Calculated properties

1. ordered Mg0.75Zn0.25O [Pm-3m]: DFT (LDA) cell volume per atom 9.2 Å^3/atom
2. AlAg [Cmcm]: DFT-HSE06 (remark: doubtful) ⟨vF⟩ 12.74 10⁵ m/s
3. Al3Rh2Nb [P4/mmm], +2% biaxial strain in (001), no Poisson relaxation: DFT-PBEsol minimum optical phonon frequency ω_min at the Γ point (imaginary modes negative) 106.8 1/cm
4. NiSe2 [P-3m1]: DFT-HSE06 near-Fermi-level density of states (DOS, window half-width ≈ 0.2 eV) 0.353 states/eV per atom, ⟨vF⟩ 4.942 10⁵ m/s